Computed values

MACE-MPA-0 (machine-learned potential) run on VW (space group Fd-3m), (001) surface, 12.2 Å film finished: specific surface energy = 3.65 J/m²
HSE06 hybrid DFT run on PtW4Ta5 (space group P4/mmm), (101)-oriented surface, film thickness 12.7 Å (remark: doubtful: it includes the strain energy of another functional's geometry) finished: specific surface energy = 3.42 J/m²
HISS run on Ti2Nb (space group I4/mmm), (001) surface, 8.7 Å film (remark: doubtful: it includes the strain energy of another functional's geometry) finished: specific surface energy = 1.66 J/m²
DFT-LDA run on AlZnNO (space group Pca21), (100)-oriented surface, film thickness 5.5 Å (remark: doubtful: it includes the strain energy of another functional's geometry) finished: specific surface energy = 1.54 J/m²
HSE12 run on MnCu2Zn6 (space group C2/m), (010) surface, 5.7 Å film (remark: not the ground state; doubtful: it includes the strain energy of another functional's geometry) finished: specific surface energy = 1.09 J/m²
vdW-DF-cx run on AlGaIrCa (space group R3m), (11-20)-oriented surface, film thickness 4.3 Å (remark: doubtful: it includes the strain energy of another functional's geometry) finished: specific surface energy = 1.34 J/m²
r2SCAN meta-GGA run on Pb5S3Se2 (space group I4/mmm), (110)-oriented surface, film thickness 9.0 Å finished: specific surface energy = 0.29 J/m²
GGA-PBEsol run on WTa10 (space group C2/m), (001)-oriented surface, film thickness 12.3 Å finished: specific surface energy = 3.01 J/m²
GGA-PBEsol run on Sr2GeN2 (space group Cmce), (110)-oriented surface, film thickness 4.8 Å finished: specific surface energy = 0.71 J/m²
r²SCAN+rVV10 run on CoPt2Ni4 (space group R3m), (11-20) surface, 6.5 Å film (remark: doubtful: it includes the strain energy of another functional's geometry) finished: specific surface energy = 2.42 J/m²
r2SCAN meta-GGA run on MgZrRhZn (space group F-43m), (110) surface, 6.8 Å film finished: specific surface energy = 1.50 J/m²
MACE-MPA-0 (machine-learned potential) run on B3 lithium chloride, (110)-oriented surface, film thickness 3.8 Å finished: specific surface energy = 0.19 J/m²